Calculated properties

Formula	Symmetry	Method	Remark	Photon energy at which the direct absorption coefficient reaches 1 μm⁻¹ [eV]	Calculated E_onset − E_g [eV]	Photon energy at which the direct absorption coefficient reaches 10 μm⁻¹ [eV]	Direct contribution to the absorption coefficient at 589 nm [per μm]	Ideal solar conversion efficiency of a 0.5 micron thick PV cell without phonon-assisted absorption [%]
C4H8ClN3O	P21/c, #14	r2SCAN+rVV10 shifted to the HSE06 gap	-	5.46	0.05	5.67	0.00	0.0
perovskite ScTbO3	-	r2SCAN shifted to the HSE06 gap	4f levels left out	6.44	0.09	6.70	0.00	0.0
U3NaO8	P-62m, #189	r2SCAN+U shifted to the HSE06 gap	-	3.65	0.41	4.41	0.00	0.7
triclinic TaBiO4	-	r2SCAN shifted to the HSE06 gap+SOC	-	4.05	0.19	4.33	0.00	0.0
AlFeLi4O6	C2, #5	r2SCAN+U shifted to the HSE06 gap	-	2.93	0.09	3.07	0.00	5.5
Li2Sr2AlP3O12	P21/c, #14	r2SCAN shifted to the HSE06 gap	-	8.19	0.77	8.77	0.00	0.0
C4H4N6	Fdd2, #43	r2SCAN+rVV10 shifted to the HSE06 gap	-	5.63	0.00	5.67	0.00	0.0
HgRa2O2I2	C2/m, #12	r2SCAN+rVV10 shifted to the HSE06 gap	-	4.37	0.24	4.85	0.00	0.0
RbBi2Br7	P-1	r2SCAN+rVV10 shifted to the HSE06 gap	-	3.77	0.07	3.84	0.00	0.4
Rb2ZnSe2O6	R-3m, #166	r2SCAN shifted to the HSE06 gap	-	6.14	0.25	6.24	0.00	0.0
Rb2PdBr2Cl2	Pmm2	r2SCAN+rVV10 shifted to the HSE06 gap	-	3.78	0.92	4.05	0.00	1.0
RhFe2Li3O6	C2/m, #12	r2SCAN+U shifted to the HSE06 gap	-	3.04	0.09	3.07	0.00	4.0
TlPaB2O6	C2/c, #15	r2SCAN shifted to the HSE06 gap	-	5.01	0.27	5.31	0.00	0.0
LiAgCu2Cl4	I-42m	r2SCAN shifted to the HSE06 gap	-	2.87	0.03	4.99	0.00	5.8
C18H30N8NiO10	P-1, #2	r2SCAN+rVV10 shifted to the HSE06 gap	-	3.74	0.13	3.77	0.00	0.5
C10H18O10Sr	P-1, #2	r2SCAN+rVV10 shifted to the HSE06 gap	-	6.83	0.37	7.57	0.00	0.0
Ca2O2F2	C2/m, #12	r2SCAN shifted to the HSE06 gap	-	6.35	0.55	8.27	0.00	0.0
PbLi2P2O7	R32, #155	r2SCAN shifted to the HSE06 gap+SOC	-	5.38	0.10	5.45	0.00	0.0
YTb2Li3S6	C2/m, #12	r2SCAN shifted to the HSE06 gap	4f levels left out	3.84	1.01	3.90	0.00	0.2
C6H4BF3O2	P-1, #2	r2SCAN+rVV10 shifted to the HSE06 gap	-	4.88	0.29	5.02	0.00	0.0
Li2BaMgP2O8	P-3, #147	r2SCAN shifted to the HSE06 gap	-	8.21	0.33	8.56	0.00	0.0
PaBeSrN3	P21/m, #11	r2SCAN shifted to the HSE06 gap	-	3.38	0.27	3.61	0.00	1.6
EuCa2I6	C2/m, #12	r2SCAN+rVV10 shifted to the HSE06 gap	-	3.17	0.06	6.68	0.00	2.9
C17H26N2O9	P1, #1	r2SCAN+rVV10 shifted to the HSE06 gap	-	5.89	0.04	6.92	0.00	0.0
Cs2Ce(AsO4)2	I41/amd	r2SCAN shifted to the HSE06 gap	-	3.09	0.03	3.19	0.00	3.7
Ru2Sr4O9	P321, #150	r2SCAN shifted to the HSE06 gap	-	2.76	0.02	2.92	0.00	7.1
inverse weberite MnVF5·2H2O	-	r2SCAN+U shifted to the HSE06 gap	-	4.22	0.68	6.27	0.00	0.1
KFe4P3O12	P21/c, #14	r2SCAN+U shifted to the HSE06 gap	-	3.78	0.39	6.11	0.00	0.3
C8H7BrN4	Pca21, #29	r2SCAN+rVV10 shifted to the HSE06 gap	-	4.45	0.00	4.50	0.00	0.0
langasite-type Ba3Zn3TeO14P2	-	r2SCAN shifted to the HSE06 gap	-	5.67	0.68	6.07	0.00	0.0
C4H14F6N2O6P2U2	P21/c, #14	r2SCAN+rVV10 shifted to the HSE06 gap	-	3.49	0.12	6.85	0.00	1.0
Zn2RbAsH2	Cmcm, #63	r2SCAN shifted to the HSE06 gap	-	3.23	0.62	3.78	0.00	2.9